We ran HSE06 on tetragonal Ta4RhAu3 (I4/mmm) and found that its density of electronic states g(E) within roughly 0.4 eV on either side of the Fermi level is 0.448 states/eV per atom, its Hill shear modulus is 99.44 GPa, its isotropic Young's modulus in the Voigt–Reuss–Hill (VRH) scheme is 260.0 GPa, its highest phonon frequency at q = 0 for the cell used in the calculation is 198.2 1/cm, its ΔE_mix vs. P4/mmm TaRh and P4/mmm TaAu is -1.626 meV per atom and its Hill-averaged Poisson ratio is 0.307. We ran MS1 on trigonal ordered W1.5Mo1.5AlC2 (P3m1) and found that its density of electronic states g(E) within roughly 0.4 eV on either side of the Fermi level is 0.706 states/eV per atom.